crystal & system & functional & remark & 1-standard-deviation spread of the Ga 2p XPS chemical shift over the 10 sites at which that atom is gallium [eV] & 1-standard-deviation spread of the Zn 2p XPS chemical shift over the 5 sites at which that atom is zinc [eV] \\
\hline
amorphous InGaZnO$_4$ generated with a cooling rate of 3 K/ps & metal with a share of the trapped electrons at interstitial H (charge -1; with two electrons trapped on metals) & r2SCAN ΔSCF & not checked against measurements; a learned potential made the glass; some sites may ionize in a larger cell; most sites include a lasting rearrangement of the glass; most sites are probably less stable than at charge +1 & 0.29 & 0.12 \\